Simulation summary

monoclinic CrKO4Rb (space group P21/m) by r²SCAN -> effective mass of electrons 9.90 m_e
monoclinic HgC2NH8Br3 (space group P21/m) by r2SCAN+rVV10 -> effective mass of electrons 1.00 m_e
monoclinic H2Rb2Te (space group C2/c) by r2SCAN+rVV10 -> effective mass of electrons 1.00 m_e
tetragonal ClMoO5PRb (space group P4/nmm) by r2SCAN+U -> effective mass of electrons 10.00 m_e
tetragonal AlHf2Ni2Sb (space group I-42d) by r²SCAN -> effective mass of electrons 0.61 m_e
monoclinic CrMn2Na2O6 (space group C2) by r2SCAN+U -> effective mass of electrons 6.00 m_e
orthorhombic O4TeZn (space group Pbcn) by r²SCAN -> effective mass of electrons 0.38 m_e
rhombohedral AlB2InO6 (space group R-3) by r²SCAN -> effective mass of electrons 0.65 m_e
rhombohedral CeNORb (space group R3m) by r²SCAN -> effective mass of electrons 14.00 m_e
orthorhombic BiCdInS4 (space group Imma) by r2SCAN+rVV10 -> effective mass of electrons 0.25 m_e
trigonal CdCl9Mn2Tl3 (space group P-3m1) by r2SCAN+U+rVV10 -> effective mass of electrons 0.40 m_e
RbTlCO3 (space group C2/m) by r²SCAN -> effective mass of electrons 1.10 m_e
tetragonal FrLiO4W (space group I-4) by r2SCAN+U -> effective mass of electrons 0.52 m_e
Na4ThSe4 (space group C2/m) by r2SCAN+rVV10 -> effective mass of electrons 1.30 m_e
Li4InTcO6 (space group C2) by r²SCAN -> effective mass of electrons 5.40 m_e
Na2Hg2OsO6 (space group C2/m) by r²SCAN -> effective mass of electrons 2.90 m_e
orthorhombic InCm2SbO7 (space group Imma) by r²SCAN -> effective mass of electrons 0.33 m_e
monoclinic Na5Se5U (space group C2/m) by r2SCAN+rVV10 -> effective mass of electrons 4.70 m_e
monoclinic BaO4Sr (space group C2/m) by r²SCAN -> effective mass of electrons 0.73 m_e
tetragonal vanadyl molybdate (VMoO5) (space group P4/n) by r2SCAN+U+rVV10 -> effective mass of electrons 1.80 m_e
monoclinic AgCa2Se4Y (space group P2/m) by r2SCAN+rVV10 -> effective mass of electrons 0.47 m_e
tetragonal La2MgO2Se2 (space group P-4m2) by r²SCAN -> effective mass of electrons 0.72 m_e
orthorhombic Ag2CrF5 (space group Immm) by r2SCAN+U -> effective mass of electrons 0.64 m_e
HoSI (space group Pmmn) by r2SCAN+rVV10 -> effective mass of electrons 0.90 m_e